First-principles data

1. Pb2Ge2SeS2Te3 [Cm]: LDA density of states within about 0.4 eV of the Fermi energy 0.406 states/eV per atom
2. NbTiC2 [R-3m], neutral Nb vacancy, calculated in a cell of 28 atoms: WC density of states within about 0.4 eV of the Fermi energy 0.281 states/eV per atom